Task: estimate the DFT-r2SCAN result for InCo4Sc (P6_3mc).
Answer: per-atom electron population of the occupied In(5p) states 2.8 and centre of gravity of the occupied In 5p states with respect to the Fermi energy -3.49 eV